DFT results

Task: estimate the DFT (LDA) result for AgGa$_2$PTe$_2$ (space group I$\bar{4}$m2).
Answer: min. optical phonon freq. at Γ (imag. as negative) 28.19 cm-1

Q: What does r²SCAN+rVV10 give for SrBi$_2$S$_4$ (space group R$\bar{3}$m)?
A: The min. optical phonon freq. at Γ (imag. as negative) is 29.64 cm-1.

Task: estimate the DFT (r2SCAN) result for Cu3S2 (space group R32) (on the lattice of Pd3S2).
Answer: min. optical phonon freq. at Γ (imag. as negative) 72.60 cm-1

Task: estimate the PET-OMAD-S (machine-learned potential) result for SrCa3Rh (space group Pm-3m).
Answer: min. optical phonon freq. at Γ (imag. as negative) 48.33 cm-1

Task: estimate the DFT (r2SCAN) result for Mg$_3$BN$_3$ (space group P4/mmm) (uniaxial strain ε = -1% along [001]).
Answer: min. optical phonon freq. at Γ (imag. as negative) 151.4 cm-1

Q: What does hybrid DFT (HSE06) give for MgRh$_2$ZnGa$_2$ (space group P$\bar{3}$m1)?
A: The min. optical phonon freq. at Γ (imag. as negative) is 77.59 cm-1.

Q: What does DFT-PBEsol give for In$_5$AlAs$_3$Sb$_3$ (space group P3m1)?
A: The min. optical phonon freq. at Γ (imag. as negative) is 24.07 cm-1.

Task: estimate the DFT (r2SCAN) result for RuPt (space group P4/mmm).
Answer: min. optical phonon freq. at Γ (imag. as negative) 157.0 cm-1

Task: estimate the r²SCAN+D3(BJ) result for LaCl$_2$I (space group R$\bar{3}$m) (remark: doubtful).
Answer: min. optical phonon freq. at Γ (imag. as negative) 37.04 cm-1

Task: estimate the DFT-PBEsol result for K2TlTaSe4 (space group I-42m) (on the lattice of Rb2TlTaSe4).
Answer: min. optical phonon freq. at Γ (imag. as negative) 34.49 cm-1, mean electronic dielectric constant ε$_∞$ 5.200, long-wavelength refractive index n$_∞$ averaged over polarisation directions 2.280 and birefringence (n$_e$ − n$_o$) 0.420

Task: estimate the DFT-PBEsol result for In$_2$B$_3$As$_4$Sb (space group Cm).
Answer: min. optical phonon freq. at Γ (imag. as negative) 33.94 cm-1

Task: estimate the HISS result for LaAg$_2$GeSi (space group I4mm) (under biaxial strain of -1.2% in the (001) plane).
Answer: min. optical phonon freq. at Γ (imag. as negative) 98.68 cm-1

Q: What does MACE-MPA-0 (machine-learned potential) give for Ba$_2$CuPtGe$_6$ (space group Amm2)?
A: The min. optical phonon freq. at Γ (imag. as negative) is 67.07 cm-1.

Task: estimate the rVV10 result for TeP$_2$O$_6$F$_2$ (space group P$\bar{3}$).
Answer: min. optical phonon freq. at Γ (imag. as negative) 54.44 cm-1

Task: estimate the DFT (r2SCAN) result for Si$_2$Ge$_3$ (space group C2/m).
Answer: min. optical phonon freq. at Γ (imag. as negative) 82.19 cm-1, mean κ$_{lat}$ (T = 300 K) 43.55 W m-1 K-1 and lattice thermal conductivity (κ$_{xx}$ + κ$_{yy}$ + κ$_{zz}$)/3 at room temperature with one isotope per element 48.75 W m-1 K-1

Task: estimate the DFT (r2SCAN) result for CaNi3ZnAl (space group P2/m) (-0.5% uniaxial strain along [100]).
Answer: min. optical phonon freq. at Γ (imag. as negative) 123.9 cm-1

Task: estimate the DFT-PBEsol result for scheelite-type CaMoO$_4$ (space group I4$_1$/a) (under biaxial strain of -2% in the (001) plane).
Answer: min. optical phonon freq. at Γ (imag. as negative) 94.53 cm-1, mean electronic dielectric constant ε$_∞$ 4.141, long-wavelength refractive index n$_∞$ averaged over polarisation directions 2.035 and birefringence (n$_e$ − n$_o$) 0.022
Experiment gives unstrained CaMoO4 (powellite, I41/a) a size of the birefringence of 0.011 (at 589 nm). Experiment gives unstrained CaMoO4 (powellite, tetragonal, I41/a) a refractive index of 1.974 (at 589 nm).

Task: estimate the DFT (r2SCAN) result for Hf$_3$TiO$_8$ (space group C2/m).
Answer: min. optical phonon freq. at Γ (imag. as negative) 74.08 cm-1

Q: What does DFT-PBEsol give for Cu2ZnGeSeSTe2 (space group Cm)?
A: The min. optical phonon freq. at Γ (imag. as negative) is 53.90 cm-1.

Q: What does DFT-PBEsol give for RuCo$_2$Ag (space group P3m1) (at p = 6 GPa)?
A: The min. optical phonon freq. at Γ (imag. as negative) is 73.40 cm-1.

Task: estimate the SevenNet-0 (machine-learned potential) result for CsCdBi (space group P4/nmm) (+1.8% shear strain between [100] and [001]) (remark: doubtful: it relaxed to a cell whose proportions differ from the given one's by over 8%).
Answer: min. optical phonon freq. at Γ (imag. as negative) 20.40 cm-1

Task: estimate the MACE-MPA-0+D3(BJ) (machine-learned potential) result for YBiO$_2$I$_2$ (space group P4mm) (under biaxial strain of +2% in the (001) plane).
Answer: min. optical phonon freq. at Γ (imag. as negative) 34.28 cm-1

Q: What does PET-MAD-S 1.6 (machine-learned potential) give for CuAgCdSnS$_4$ (space group I$\bar{4}$)?
A: The min. optical phonon freq. at Γ (imag. as negative) is 43.50 cm-1.

Task: estimate the hybrid DFT (HSE06) result for GaNbO$_4$ (space group C2/m) (under biaxial strain of +1.5% in the (010) plane).
Answer: min. optical phonon freq. at Γ (imag. as negative) 118.6 cm-1